[r2SCAN on HSE06 geometries] InGaZnO4 in P2/m, N interstitial, Ga and Zn ordered in rows, charge +2, spin 1/2, about Cs symmetry, nucleus: Ga with 5 O at 1.83 to 2.09 Å, 2.47 Å from the atom with the most spin: spin-up minus spin-down electron count in the atom's Voronoi cell = -0.001 electrons
[DFT-r2SCAN] Ru in P63/mmc, Al-C pair (Al on Ru's site and interstitial C), 96-atom host supercell: pair separation r(Al–C) for the most stable structure identified = 3.33 Å
[r2SCAN+rVV10] SiH3Cl on a Si(100)-(2×1) slab whose dimer atoms each carry one Cl, molecular adsorbate, areal density 0.85 nm⁻² (remark: not checked against measurements): ΔE_ads (negative means binding) = -0.20 eV
[transition-state theory on ωB97M-V//r2SCAN+rVV10] amorphous HfO2 surface bearing 6.7 OH groups per nm², reaction [C2H5O]* + HfCp(NMe2)3 → NMe2* + [C2H5O]Hf(C5H5)(NMe2)2 (HfCp(NMe2)3 = (cyclopentadienyl)tris(dimethylamido)hafnium) at a full inhibitor layer of ethanol (bound by EtOH + OH* → C2H5O* + H2O; 5.9 per nm²), 1.19 nm² slab cell, gas phase at 10 Pa (remark: not checked against measurements; a higher saddle may lie on the way; from a constrained structure, not a true saddle; one patch of a glass that a learned potential made; the constraint may raise the top; with estimated vibrations): log10 of the rate constant from the adsorbed state in s⁻¹ at 250 °C = -21.8
[transition-state theory on rev-vdW-DF2//r2SCAN+rVV10] methylated amorphous SiO2 (a model of SiOCH), with 2.8 Si-CH3 and 1.4 OH per nm², reaction Ru(tmm)(CO)3 → Ru(tmm)(CO)2* + CO (Ru(tmm)(CO)3 = tricarbonyl(trimethylenemethane)ruthenium) at a full inhibitor layer of (dimethylamino)dimethyl(3,3,3-trifluoropropyl)silane (bound by SiMe2(C2H4CF3)(NMe2) + H* → SiC5H10F3* + C2H7N; 0.7 per nm²), 1.45 nm² cell, gas at 10 Pa (remark: not checked against measurements; one patch of a glass that a learned potential made; the slab may have a lower form; with estimated vibrations): log10 of the site-normalised net rate (s⁻¹) at 150 °C, parallel reactions not considered = -18.6, log10 of the site-normalised net rate (s⁻¹) at 250 °C, parallel reactions not considered = -15.2, log10 of the site-normalised net rate (s⁻¹) at 350 °C, parallel reactions not considered = -12.8
[transition-state theory on rev-vdW-DF2//r2SCAN+rVV10 (no better than guessing on published processes)] Ru(0001), with a full layer of H in fcc hollows versus methylated amorphous SiO2 (a model of SiOCH), with 2.8 Si-CH3 and 1.4 OH per nm², initial uptake of bis(ethylcyclopentadienyl)ruthenium after the inhibitor (dimethylamino)trimethylsilane (100 Pa; a layer with a one-molecule gap in each cell wherever it stays, which leaves SiOCH with none), precursor supplied at 10 Pa (remark: this method missed its lab check on sticking probabilities; first steps on ideal surfaces, not a film's selectivity; one patch of a glass that a learned potential made; the slab may have a lower form; this approach missed its lab check on selectivity; uptake on H-covered Ru may be too high; uptake on SiOCH may be too high): log10 of the uptake rate on H-covered Ru over that on SiOCH (250 °C) = 4.6, log10 of the uptake rate on H-covered Ru over that on SiOCH (350 °C) = 3.2
[rev-vdW-DF2] MoCl5 adsorbed on the Mo(110) surface precovered with 23.2 × 10^14 B atoms/cm², slab area 1.12 × 10⁻¹⁴ cm² per cell (remark: this method missed its lab check on clean surfaces): binding energy to the surface (negative if bound) = -1.31 eV
[DFT-r2SCAN] alpha-Al2O3 in R-3c, Rh on Al's site, net spin 1 μB at charge +1 and 0 μB at charge 0 (remark: from an extrapolated curve; such barriers missed their lab check, and real ones can be far lower): Eb,p (classical, CC diagram, q = 0 before capture) = 0.02 eV